Calculated properties

1. gaseous Pt(CO)2(OH2), name: aquadicarbonylplatinum: B2GP-PLYP-D3(BJ)//ωB97X-D3(BJ) (remark: not checked against measurements) first vertical ionization energy 9.01 eV, vertical electron affinity 0.32 eV, adiabatic electron affinity (AEA) with the anion as a loose complex of fragments 1.18 eV, VDE (anion optimizes to a loose complex of fragments) 1.31 eV
2. Cl substituting for Si at the coincidence interface of B20 CoSi(001) with bcc Ta(110), area per solute 1.15 nm², surface cell ratio 6:15, relative rotation 1°, residual Ta strain 2.7% / -3.2%: PBEsol (remark: the same calculation in r2SCAN missed its lab check; an idealized interface, with no sites tried inside the Ta; the interface was relaxed in a higher electronic state; the conductor would break within itself first) effect of solute on work of separation, per solute atom, Rice-Wang (positive = cohesion-enhancing, negative = embrittling), Ta-side fracture surface carrying the solute -2.59 eV
3. gas-phase reaction [InMe2(NH2)]2 → 2 InMe2(NH2): a collision-limit estimate on ωB97M-V//PBE0-D3(BJ) (remark: not checked against measurements) upper-bound log10 k(p→∞) at 200 °C, with k in s⁻¹ -1.6, upper-bound log10 k(p→∞) at 300 °C, with k in s⁻¹ 2.3, upper-bound log10 k(p→∞) at 400 °C, with k in s⁻¹ 5.1
4. layered hexagonal (held flat) GaN with La on 16.7% of the cation sites, clamped to the wurtzite phase's (0001) plane at -3% biaxial strain, one quasi-random Ga40La8N48 cell: r2SCAN+rVV10 mean Bader charge on Ga atoms 1.59 e, mean Bader charge on La atoms 1.90 e, mean Bader charge on N atoms -1.64 e
5. Cu_Si defect in the topmost plane of the Si-terminated (021) surface of ZrSi2, axes c < a < b: rev-vdW-DF2 (remark: this method missed its lab check on pure metals) ΔE_sub (Cu from Cu(s), Si to Si(s)) 1.08 eV
6. non-crystalline TiO2 with 4.1 surface OH groups per square nanometer, reaction O-H* + Si(nPr)(OMe)3 → O-Si(nPr)(OMe)2* + MeOH (Si(nPr)(OMe)3 = trimethoxy(propyl)silane), lateral cell area 1.46 nm², under 10 Pa of gas: transition-state theory on r2SCAN+rVV10 (remark: this method missed its lab check on sticking probabilities; one patch of a glass that a learned potential made; the saddle covers only part of the step; the saddle may be that of another motion; with estimated vibrations) log10(net TOF / s⁻¹) at 150 °C, without competing reactions 2.3, log10(net TOF / s⁻¹) at 250 °C, without competing reactions 0.8, log10(net TOF / s⁻¹) at 350 °C, without competing reactions -0.2, log10(net TOF / s⁻¹) at 450 °C, without competing reactions -0.9
7. tetragonal Ta4N3 (tantalum nitride) [I4/mmm], Ta diffusion via vacancies, an ordered alloy, self-diffusion, rich limits set by the pure elements or spontaneous vacancies, ignoring other compounds: PBEsol on r2SCAN geometries (remark: the same calculation in r2SCAN missed its lab check; diffusion in real samples may be far faster) diffusion activation energy at the equilibrium vacancy concentration under Ta-rich conditions 4.56 eV, diffusion activation energy at the equilibrium vacancy concentration under N-rich conditions 3.55 eV
8. gaseous triaz, name: the neutral radical of the 1,3-diisopropyltriazenido ligand: ωB97M-V//ωB97X-D3(BJ) adiabatic ionization energy 6.58 eV, adiabatic EA 1.87 eV
9. (0001) surface of β-Si3N4 bearing 6.0 NH2 and 6.0 NH per square nanometer, band of the antisymmetric N-H stretch of NH2 bonded to Mo (mixed with the antisymmetric N-H stretch of NH2 bonded to Si; one mode per cell) at the reacting site after the step N-MoF5* + NH3 → N-MoF4(NH2)* + HF (earlier: MoF6 binds at N-H and loses F as HF; one surface proton had also moved), 1.5 nm² supercell: PBEsol (remark: not checked against measurements; the product may have lower forms; rough, from few k-points) IR band intensity per simulation cell (sum over both field directions parallel to the surface) 17 km/mol
10. non-crystalline Al2O3 with 7.2 surface OH groups per square nanometer, reaction Mo(CO)6 → Mo(CO)5* + CO at a full inhibitor layer of 1-octanethiol (bound by OctSH + OH* → C8H17S* + H2O; 4.5 per nm²), lateral cell area 1.11 nm², under 10 Pa of gas: transition-state theory on optB88-vdW//r2SCAN+rVV10 (remark: not checked against measurements; from a constrained structure, not a true saddle; one patch of a glass that a learned potential made; the final products' energy is unknown; the slab has a lower form; with estimated vibrations) log10(net TOF / s⁻¹) at 150 °C, without competing reactions -50.0, log10(net TOF / s⁻¹) at 250 °C, without competing reactions -40.5, log10(net TOF / s⁻¹) at 350 °C, without competing reactions -34.0
11. reaction Al(CH3CH(CH2)CH3)(iPr-amd)* → Al(iPr-amd)* + CH3CH(CH2)CH3* on Al/Ni-terminated NiAl(110), iPr-amd: N,N'-diisopropylacetamidinate: harmonic transition-state theory on RPBE//rev-vdW-DF2 log10 of the forward rate coefficient in s⁻¹ at 200 °C 8.6, log10 of the forward rate coefficient in s⁻¹ at 300 °C 9.5, log10 of the forward rate coefficient in s⁻¹ at 400 °C 10.2, log10 k_b (s⁻¹ per site, unit coverages) at 300 °C 6.6
12. melt-quenched amorphous InGaZnO4 (quench rate 270 K/ps), H atom (of a hydroxyl; nearest O at 0.979 and 2.11 Å; its O has Zn at 2.04 Å (which has 4 O), Zn at 2.08 Å (4 O), Ga at 2.17 Å (3 O)) at interstitial H (charge -1; as a hydroxyl; nearest metals Zn at 2.4 Å, Zn at 2.5 Å, Ga at 2.5 Å, Zn at 2.9 Å and Zn at 3.1 Å): r2SCAN (remark: such values missed their lab check, which had only other elements; a learned potential made the glass; metals trap two of the electrons, and in HSE06 such forms are almost never as stable as charge +1) ²H QCC (C_Q) 0.254 MHz, quadrupolar asymmetry parameter η_Q 0.06